{"formula": "hydroxylated (-111) face of monoclinic-phase HfO2 bearing 2.3 terminal and 2.3 bridging OH groups per square nanometer", "case": "surface Hf atom (bonded to 6 O, and to F of the adsorbate; 1.8 Å below the adsorbate-free surface's top heavy atom) beside intact adsorbed XeF2, adsorbed at a surface density of 0.76 × 10¹⁴ per cm²", "xc": "PBEsol ΔSCF on r²SCAN+rVV10 geometries", "remark": "its lab check passed, but had no case like this; its calibration, in a metal, may not carry over; at best metastable, as a reacted form is lower; less sure for a transition metal in a compound", "Hf 4f7/2 binding energy (referenced to the vacuum level of the adsorbate-free surface, calibrated to one measured line) [eV]": 21.19}
{"formula": "β-Si3N4(0001) surface with 6.0 NH2 and 6.0 NH groups per nm²", "case": "Hf atom (in H6HfN3; bonded to 3 N, and to 2 N of the surface) of the adsorbed product of the step N-Hf(NH2)2(NEtMe)* + NH3 → N-Hf(NH2)3* + HNEtMe (earlier: Hf(NEtMe)4 binds at N-H and loses NEtMe as HNEtMe, then NH3 replaces the grafted group's NEtMe with NH2, releasing HNEtMe (twice)), adsorbed at a surface density of 0.67 × 10¹⁴ per cm²", "xc": "HSE06 ΔSCF on r²SCAN+rVV10 geometries", "remark": "its lab check passed, but had no case like this; its calibration, in a metal, may not carry over; the product may have lower forms; less sure for a transition metal in a compound", "Hf 4f7/2 binding energy (referenced to the vacuum level of the adsorbate-free surface, calibrated to one measured line) [eV]": 19.42}
{"formula": "α-cristobalite SiO2(101) with 4.9 single silanols per nm²", "case": "Hf atom (in C13H17HfO; bonded to O and 10 C, and to O of the surface) of the adsorbed product of the step O-H* + Hf(MeCp)2Me(OMe) → O-Hf(MeCp)2(OMe)* + CH4, coverage 0.61 per nm²", "xc": "PBEsol ΔSCF on r²SCAN+rVV10 geometries", "remark": "its lab check passed, but had no case like this; its calibration, in a metal, may not carry over; the product may have lower forms; less sure for a transition metal in a compound", "Hf 4f7/2 binding energy (referenced to the vacuum level of the adsorbate-free surface, calibrated to one measured line) [eV]": 21.58}
{"formula": "GaAs(110) surface with every topmost Ga capped by one OH and every topmost As by one H", "case": "Hf atom (in C6H18HfN3; bonded to 3 N, and to O of the surface) of the adsorbed product of the step O-H* + Hf(NMe2)4 → O-Hf(NMe2)3* + HNMe2, adsorbed at a surface density of 0.74 × 10¹⁴ per cm²", "xc": "HSE06 ΔSCF on r²SCAN+rVV10 geometries", "remark": "its lab check passed, but had no case like this; the surface is metastable, as it has a lower form; its calibration, in a metal, may not carry over; the product may have lower forms; less sure for a transition metal in a compound", "Hf 4f7/2 binding energy (referenced to the vacuum level of the adsorbate-free surface, calibrated to one measured line) [eV]": 19.85}
{"formula": "clean Si(100)-p(2×2) with buckled dimers", "case": "Hf atom (in Cl3Hf; bonded to 3 Cl, and to 2 Si of the surface) of the adsorbed product of the step HfCl4 → HfCl3* + Cl*, adsorbed at a surface density of 0.85 × 10¹⁴ per cm²", "xc": "HSE06 ΔSCF on r²SCAN+rVV10 geometries", "remark": "its lab check passed, but had no case like this; its calibration, in a metal, may not carry over; the product may have lower forms; less sure, as electrons probably drifted into a level that the hole pulls down; less sure for a transition metal in a compound", "Hf 4f7/2 binding energy (referenced to the vacuum level of the adsorbate-free surface, calibrated to one measured line) [eV]": 21.36}
{"formula": "OH-terminated m-ZrO2(-111) (4.5 bridging OH nm⁻²)", "case": "Hf atom (in Cl3Hf; bonded to 3 Cl, and to 3 O of the surface) of the adsorbed product of the step O-H* + HfCl4 → O-HfCl3* + HCl, adsorbed at a surface density of 0.75 × 10¹⁴ per cm²", "xc": "PBEsol ΔSCF on r²SCAN+rVV10 geometries", "remark": "its lab check passed, but had no case like this; its calibration, in a metal, may not carry over; the product may have lower forms; less sure for a transition metal in a compound", "Hf 4f7/2 binding energy (referenced to the vacuum level of the adsorbate-free surface, calibrated to one measured line) [eV]": 20.98}
{"formula": "4H-SiC(0001) surface functionalized with one OH at each top-layer Si site", "case": "Hf atom (in C8H25HfN4; bonded to 4 N, and to O of the surface) of reacted Hf(NMe2)4 (turned into C8H25HfN4 (with H from the slab, on O)), adsorbed at a surface density of 1.02 × 10¹⁴ per cm²", "xc": "r²SCAN ΔSCF on r²SCAN+rVV10 geometries", "remark": "its lab check passed, but had no case like this; an idealized termination; its calibration, in a metal, may not carry over; other products may be lower; less sure for a transition metal in a compound", "Hf 4f7/2 binding energy (referenced to the vacuum level of the adsorbate-free surface, calibrated to one measured line) [eV]": 20.83}
{"formula": "pristine W(110)", "case": "Hf atom (in Br4Hf; bonded to 4 Br, and to 4 W of the surface) of reacted HfBr4 (split into Br2Hf (on W) and 2 × Br (on W)), adsorbed at a surface density of 0.88 × 10¹⁴ per cm²", "xc": "RPBE ΔSCF on r²SCAN+rVV10 geometries", "remark": "its lab check passed, but had no case like this; its calibration, in a metal, may not carry over; other products may be lower; less sure for a transition metal in a compound", "Hf 4f7/2 binding energy (referenced to the Fermi level, calibrated to one measured line) [eV]": 15.01}